Calculated properties

When RuAl thermal ALD with alternating RuF5 and Al(CH3)3 pulses, RuF5 first, on RuAl(110) with mixed Al–Ru termination (doses: 10 Pa for 2 s then 100 Pa for 10 s, with 5 s purges) is calculated with a mean-field microkinetic model on RPBE//rev-vdW-DF2 (worse than guessing on published processes) (remark: this model missed its lab check; saturation is unsure, as dense layers rebuild the surface; no growth of RuAl, with solid C favoured; that may be false, as this functional puts deposition too far uphill), the net Al growth per cycle (200 °C) is 0.00 atoms/nm², the net Ru growth per cycle (200 °C) is 0.00 atoms/nm², the net Al growth per cycle (300 °C) is 0.00 atoms/nm², the net Ru growth per cycle (300 °C) is 0.00 atoms/nm², the net Al growth per cycle (400 °C) is 0.00 atoms/nm² and the net Ru growth per cycle (400 °C) is 0.00 atoms/nm². We ran a mean-field microkinetic model on rev-vdW-DF2 (worse than guessing on published processes) on thermal ALD of CuAl2 on Al/Cu-terminated θ-CuAl2(101) from Cu(dmap)2, then Al(CH3CH(CH2)CH3)3 (doses: 10 Pa for 2 s then 100 Pa for 10 s, with 5 s purges, dmap: 1-dimethylamino-2-propoxide) (remark: this model missed its lab check; the precursor already loosens a ligand as it lands; the model has no sink for the precursor's carbon, so any that stays limits growth; saturation is unsure, as dense layers rebuild the surface; no growth of CuAl2, with solid C favoured; that may be false, as this functional puts deposition too far uphill; the co-reactant alone keeps depositing its own metal; not yet steady) and found that its net Al growth per cycle (200 °C) is 0.00 atoms/nm², its net Cu growth per cycle (200 °C) is 0.11 atoms/nm², its net Al growth per cycle (300 °C) is 0.00 atoms/nm² and its net Cu growth per cycle (300 °C) is 0.020 atoms/nm².